We ran HSE06 (partly with r²SCAN force constants) + T-matrix and Boltzmann transport on the Nb_Si defect in Si (charge +1, Nb relaxed off the site, no free-carrier scattering) (remark: the same calculation in r2SCAN missed its lab check on dopants that give free carriers; from a small supercell, whose images affect the defect strongly) and found that its defect concentration for a 10% reduction in lattice thermal conductivity at 300 K is 2.8e+18 per cm³ and its defect concentration for a 50% reduction in lattice thermal conductivity at 300 K is 5.2e+19 per cm³.
We ran PBEsol (partly with r²SCAN force constants) + T-matrix and Boltzmann transport on Ga on C's site in C (Fd-3m) (charge -1, no free-carrier scattering) (remark: the same calculation in r2SCAN missed its lab check on dopants that give free carriers) and found that its defect concentration for a 10% reduction in lattice thermal conductivity at 300 K is 1.4e+18 per cm³ and its defect concentration for a 50% reduction in lattice thermal conductivity at 300 K is 2.3e+19 per cm³.
We ran HSE06 (partly with r²SCAN force constants) + T-matrix and Boltzmann transport on B on N's site in wurtzite AlN (P63mc) (charge +4, B relaxed off the site, like an interstitial beside a vacancy, no free-carrier scattering, averaged over directions) (remark: the same calculation in r2SCAN missed its lab check on dopants that give free carriers; the defect's scattering is probably a little low) and found that its defect concentration for a 10% reduction in lattice thermal conductivity at 300 K is 3.1e+18 per cm³ and its defect concentration for a 50% reduction in lattice thermal conductivity at 300 K is 4.2e+19 per cm³.
When the Au_i defect in β-SiC (charge +1, no free-carrier scattering) is calculated with HSE06 (partly with r²SCAN force constants) + T-matrix and Boltzmann transport (remark: the same calculation in r2SCAN missed its lab check on dopants that give free carriers; the defect's scattering is probably a little low; from a small supercell, whose images affect the defect strongly), the defect concentration for a 10% reduction in lattice thermal conductivity at 300 K is 1.5e+18 per cm³ and the defect concentration for a 50% reduction in lattice thermal conductivity at 300 K is 2.3e+19 per cm³.
When the Mg_i defect in zinc-blende Ge0.5Si0.5 (ordered model, charge +2, no free-carrier scattering) is calculated with PBEsol (partly with r²SCAN force constants) + T-matrix and Boltzmann transport (remark: the same calculation in r2SCAN missed its lab check on dopants that give free carriers; the real, disordered material conducts heat much less well), the defect concentration for a 10% reduction in lattice thermal conductivity at 300 K is 1.8e+19 per cm³ and the defect concentration for a 50% reduction in lattice thermal conductivity at 300 K is 3e+20 per cm³.
We ran r²SCAN + T-matrix and Boltzmann transport on the C_B defect in BN (F-43m) (charge -1, C relaxed off the site, no free-carrier scattering) (remark: this method missed its lab check on dopants that give free carriers; the defect's scattering is probably a little low) and found that its defect concentration for a 10% reduction in lattice thermal conductivity at 300 K is 9.9e+18 per cm³ and its defect concentration for a 50% reduction in lattice thermal conductivity at 300 K is 1.5e+20 per cm³.
We ran HSE06 (partly with r²SCAN force constants) + T-matrix and Boltzmann transport on a vacancy on Ga's site in beta-Ga2O3 (C2/m) (tetrahedral Ga site, charge -3, no free-carrier scattering, averaged over directions) (remark: the same calculation in r2SCAN missed its lab check on dopants that give free carriers; the defect's scattering is probably a little low; the change in the bonds probably reaches beyond the atoms calculated; a lower structure may have been missed; this charge state may not be the stable one) and found that its defect concentration for a 10% reduction in lattice thermal conductivity at 300 K is 2.5e+19 per cm³ and its defect concentration for a 50% reduction in lattice thermal conductivity at 300 K is 3.9e+20 per cm³.
We ran PBEsol (partly with r²SCAN force constants) + T-matrix and Boltzmann transport on the Ca_Zn defect in ZnO (neutral, averaged over directions) (remark: the same calculation in r2SCAN missed its lab check) and found that its defect concentration for a 10% reduction in lattice thermal conductivity at 300 K is 4.2e+19 per cm³ and its defect concentration for a 50% reduction in lattice thermal conductivity at 300 K is 7.1e+20 per cm³.